Calculated properties

At the ωB97M-V//ωB97X-D3(BJ) level, the gas-phase dissociative electron attachment e⁻ + IrH(chd) → IrH⁻ + chd (chd: 1,3-cyclohexadiene) (remark: not checked against measurements) shows a 0 K thermochemical limit for the reaction of 1.73 eV.

According to CCSD(T)//ωB97X-D3(BJ), the gas-phase dissociative electron attachment e⁻ + SiH3(iBu) → SiH2(iBu) + H⁻ (remark: not checked against measurements) has a 0 K thermochemical limit for the reaction of 3.20 eV.

At the ωB97M-V/SMD//B3LYP-D4 level, the first intermediate in the aqueous cleavage of the Si-N bond of Si(NH2)2F-NHSiH3 (a cluster model of silicon nitride) by acid hydrolysis with H3O⁺ (6 further explicit waters, etchant at 1 mol/L, associative path; at this point: adduct) shows a WBI(Si–N_leaving) of 0.79, an intrinsic atomic orbital partial charge on the central silicon atom of 1.82 e, a net atomic charge of the leaving N from IAO population analysis of -1.18 e and a Wiberg bond index of the newly formed Si–O bond of 0.56.

At the r²SCAN+rVV10 level, a freestanding (001)-oriented tetragonal Hf0.5Zr0.5O2 (P42/nmc) thin film with a thickness of 6 cation layers (hkl relative to a 3.6 Å × 3.6 Å × 5.2 Å cell, alternating Hf and Zr cation planes, each surface covered with 4 H2O per 26 Å² cell) (remark: not checked against measurements; the film left that phase as it relaxed, and what it became depends on the search) shows an avg. Bader charge of surface H2O (no cation bonds) of 0.00 e, an avg. M–H2O bond length (surface H2O, bound to 1 cation) of 2.30 Å and an average Bader charge of surface H2O bonded to 1 cation of 0.00 e.

At the B2GP-PLYP-D3(BJ)//ωB97X-D3(BJ) level, gaseous Ga(OH)2 (name: dihydroxogallium) (remark: not checked against measurements) shows a vertical IE of 8.72 eV, an IP_ad of 7.74 eV, an EA (vertical) of 1.55 eV, an EA (adiabatic) of 2.02 eV and a vertical electron detachment energy of the anion of 2.45 eV.

According to ωB97X-D3(BJ), gaseous IrH(Me-amd)Cl(CO)2 (Me-amd: N,N'-dimethylacetamidinate) has a dipole moment μ of 3.98 D.

At the r²SCAN on HSE06 geometries level, a substitutional iron atom in Si-I (charge state -1, total spin 5/2, approximate point group Td (-43m)) shows a total iron spin population of 3.64 electrons and a total silicon spin population of 1.37 electrons.

According to r2SCAN meta-GGA, Pca2₁ HfO2 with In on 6.25% and Nb on 6.25% of the cation sites (fully relaxed, one Hf28In2Nb2O64 SQS, uniform shift-across (SA) switching path through Pbcm, O passing through the cation planes) (remark: not checked against measurements) has an energy barrier for polarization reversal of 170.2 meV per formula unit, a reaction energy of polarization switching, E_final − E_initial, without dopant rearrangement of 1.5 meV per formula unit and a spontaneous polarisation along c, taken as half the switched charge of 69.5 μC/cm².

According to rev-vdW-DF2, the decomposition of surface-bound NHNH to surface-bound NHN and hydrogen adatom on Mo(111) (remark: not checked against measurements) has a ΔE_rxn (species adsorbed separately) of -0.48 eV.

At the HSE06 on r²SCAN geometries level, an In atom (neighbours O at 2.02, 2.06, 2.14, 2.18 and 2.31 Å; nearest metal Ga at 3.02 Å; 4.73 Å from the defect) at an O vacancy (charge +1; the missing O was bonded to 2 Ga and 1 Zn; nearest metals Ga at 1.8 Å, Zn at 2.1 Å, Ga at 2.7 Å, Zn at 3.1 Å and Zn at 3.6 Å) in amorphous InGaZnO4 with a low mass density of 5.24 g cm⁻³ (remark: a learned potential made the glass; this form is never the stable one in HSE06) shows a site-projected s spin magnetisation (PAW sphere) of 0.001 electrons, a l = 1 projected spin population in the atom's PAW augmentation sphere of 0.001 electrons and a d component of the site-projected spin magnetisation (PAW sphere) of 0.001 electrons.

At the r2SCAN meta-GGA level, a substitutional gallium impurity at the silicon site adjacent to a hydrogen interstitial defect in quartz (SiO2) (P3_221) (total spin moment of 1 μB in the -1 charge state and 0 μB in the -2 charge state, with a metastable structure in the -2 charge state) (remark: it has rearranged away from the named sites; one charge is never the lowest (negative U); the pair isn't bound at some charges; such barriers missed their lab check, and real ones can be far lower) shows an Eb,n (classical, CC diagram, q = -1 before capture) of 0.32 eV, a Marcus barrier for electron capture in charge state -1 of 0.17 eV and a Marcus barrier for hole capture in charge state -2 of 1.76 eV.

According to rev-vdW-DF2//r²SCAN+rVV10, the reaction [S]* + HfCl4 → Cl* + [S]HfCl3* at a full inhibitor layer of benzenethiol (bound by PhSH → C6H5* + S* + ½ H2; 1.9 per nm²) on clean Ru(0001) (in-plane cell area 1.57 nm²) (remark: not checked against measurements) has a ΔEr for forming the adsorbed products from the non-interacting reactants of -0.03 eV.

At the harmonic transition-state theory on r²SCAN+rVV10//rev-vdW-DF2 level, SiH3OC(CH3)(CHC(CH3)(O))* → SiH2OC(CH3)(CHC(CH3)(O))* + H* on the Si-terminated IrSi(011) surface (b < a < c) (remark: the same calculation in rev-vdW-DF2 missed its lab check on barriers; the saddle has no imaginary mode on a rigid slab; it probably has a faster way to split; the saddle is mainly another motion than the bond's breaking) shows a log10(k_rev/s⁻¹) at 300 °C, per site at unit coverages of -8.1 and a log10 of the probability of reaction per surface impingement from the gas at 300 °C of 0.0.

According to HSE06 + Boltzmann transport with a constant mean free path, ZrCu2P2 (P-3m1) (r2SCAN structure) (remark: the same calculation in r2SCAN missed its lab check; the mean Hall coefficient's sign depends on the scattering that is assumed) has a weak-field ordinary Hall coefficient at 295 K with the magnetic field along the a axis of -10.1 ×10⁻¹⁰ m³/C, a RH (ordinary, B → 0, B ∥ c, T = 295 K, negative if electron-like) of 12.1 ×10⁻¹⁰ m³/C and a 295 K ordinary Hall coeff. (low field, avg. over directions, − for electrons, + for holes) of -2.68 ×10⁻¹⁰ m³/C.

According to r²SCAN+rVV10, one NH3 molecule in amorphous hydrogenated silicon nitride (SiN:H) with 20 atomic percent hydrogen (simulation cell Si44N62H26) (at one cell's bottleneck, in a ring of 7 Si and 7 N atoms, centred 1.45 Å from the nearest atom of the undisturbed glass, closest contact H to H 1.67 Å, at the transition state) (remark: the glass is a bond-switching model; bonds of the glass change; for the intact gas, which may also react with the glass; a lower path may be missing) has a net molecular charge (Bader) of -0.01 e, a largest bond distance within the molecule of 1.020 Å, a largest single-atom displacement of the glass network of 1.26 Å, a deformation energy of the glass of 1.62 eV and a deformation energy E_def remaining after guest removal of 0.22 eV.

At the LAK on r²SCAN geometries level, an In atom (bonded to 6 O; 2.51 Å from the defect) at interstitial H (charge +1; as a hydroxyl; nearest metals In at 2.3 Å, In at 2.5 Å, In at 2.6 Å, Ga at 2.6 Å and In at 3.2 Å) in amorphous 5:1:3 indium-gallium-zinc oxide (remark: such values missed their lab check, which had only other elements; a learned potential made the glass) shows a ¹¹⁵In quadrupolar coupling constant C_Q of 184 MHz.